Calculated properties

| compound | system | theory | remark | result |
|---|---|---|---|---|
| SiO2 in the amorphous state | one CH4 molecule, static structure, most stable location in one simulation box, center-to-nearest-atom distance in undisturbed glass: 3.38 Å, shortest contact: H···O 2.82 Å | r2SCAN+rVV10 | a learned potential made the glass | harmonic wavenumber of the guest with the glass held still (13th highest mode) 70 cm-1 |
| InGaZnO4 in the amorphous state | one H2 molecule, at one cell's bottleneck, in a ring of 1 Ga, 1 In, 2 Zn and 4 O atoms, centred 2 Å from the nearest atom of the undisturbed glass, closest contact H to Zn 1.97 Å, at the transition state | r2SCAN+rVV10 | a learned potential made the glass; bonds of the glass change; for the intact gas, which may also react with the glass | harmonic wavenumber of the guest with the glass held still (highest mode) 4120 cm-1; harmonic wavenumber of the guest with the glass held still (2nd highest mode) 940 cm-1; harmonic wavenumber of the guest with the glass held still (3rd highest mode) 770 cm-1; harmonic wavenumber of the guest with the glass held still (4th highest mode) 710 cm-1; harmonic wavenumber of the guest with the glass held still (5th highest mode) 510 cm-1 |
| OSG network (SiCOH) of composition Si32C16O48H32 whose bridging units are 25% CH2 | one CO molecule, at one cell's bottleneck, in a ring of 8 Si, 2 C and 6 O atoms, centred 1.32 Å from the nearest atom of the undisturbed glass, closest contact O to H 2.35 Å, at the transition state | r2SCAN+rVV10 | the glass is a bond-switching model; the top is approximate, as no saddle converged | harmonic wavenumber of the guest with the glass held still (highest mode) 2140 cm-1; harmonic wavenumber of the guest with the glass held still (2nd highest mode) 290 cm-1; harmonic wavenumber of the guest with the glass held still (3rd highest mode) 210 cm-1; harmonic wavenumber of the guest with the glass held still (4th highest mode) 140 cm-1; harmonic wavenumber of the guest with the glass held still (5th highest mode) 110 cm-1 |
| HfAl2O5 in the amorphous state | one He atom, transition-state structure in a ring of 2 Al, 3 Hf and 5 O atoms at the bottleneck of a single cell, with a closest contact of 1.99 Å (He–O), centered 1.63 Å from the nearest atom in the unperturbed amorphous network | r2SCAN+rVV10 | a learned potential made the glass | harmonic wavenumber of the guest with the glass held still (highest mode) 850 cm-1; harmonic wavenumber of the guest with the glass held still (2nd highest mode) 510 cm-1 |
| amorphous SiOCN with 11 at.% H (Si40O40N18C10H14 model) | one NH3 molecule, transition-state structure in a ring of 7 Si, 2 N and 5 O atoms at the bottleneck of a single cell, with a closest contact of 1.53 Å (H–O), centered 1.31 Å from the nearest atom in the unperturbed amorphous network | r2SCAN+rVV10 | the glass is a bond-switching model | harmonic wavenumber of the guest with the glass held still (7th highest mode) 950 cm-1; harmonic wavenumber of the guest with the glass held still (8th highest mode) 750 cm-1; harmonic wavenumber of the guest with the glass held still (9th highest mode) 590 cm-1; harmonic wavenumber of the guest with the glass held still (10th highest mode) 440 cm-1; harmonic wavenumber of the guest with the glass held still (11th highest mode) 240 cm-1 |
| hydrogenated silicon nitride glass (SiN:H, H atomic fraction 20%) represented by Si44N62H26 | one CH4 molecule, at one cell's bottleneck, in a ring of 6 Si and 6 N atoms, centred 1.58 Å from the nearest atom of the undisturbed glass, closest contact H to H 1.75 Å, at the transition state | r2SCAN+rVV10 | the glass is a bond-switching model | harmonic wavenumber of the guest with the glass held still (highest mode) 3430 cm-1; harmonic wavenumber of the guest with the glass held still (2nd highest mode) 3310 cm-1; harmonic wavenumber of the guest with the glass held still (3rd highest mode) 3070 cm-1; harmonic wavenumber of the guest with the glass held still (4th highest mode) 2800 cm-1; harmonic wavenumber of the guest with the glass held still (5th highest mode) 1550 cm-1; harmonic wavenumber of the guest with the glass held still (6th highest mode) 1510 cm-1 |
| borophosphosilicate glass with a 3:2:14 molar ratio of boron to phosphorus to silicon (model composition Si28B6P4O75) | one N2 molecule, static structure, most stable location in one simulation box, center-to-nearest-atom distance in undisturbed glass: 2.88 Å, shortest contact: N···O 2.84 Å | r2SCAN+rVV10 | the glass is a bond-switching model | harmonic wavenumber of the guest with the glass held still (highest mode) 2490 cm-1; harmonic wavenumber of the guest with the glass held still (2nd highest mode) 150 cm-1; harmonic wavenumber of the guest with the glass held still (3rd highest mode) 150 cm-1; harmonic wavenumber of the guest with the glass held still (4th highest mode) 100 cm-1; harmonic wavenumber of the guest with the glass held still (5th highest mode) 80 cm-1; harmonic wavenumber of the guest with the glass held still (6th highest mode) 50 cm-1 |
| amorphous HfO2 | one Ne atom, at one cell's lowest site, centred 2.54 Å from the nearest atom of the undisturbed glass, closest contact Ne to O 2.60 Å, at rest | r2SCAN+rVV10 | a learned potential made the glass | harmonic wavenumber of the guest with the glass held still (highest mode) 200 cm-1; harmonic wavenumber of the guest with the glass held still (2nd highest mode) 150 cm-1; harmonic wavenumber of the guest with the glass held still (3rd highest mode) 100 cm-1 |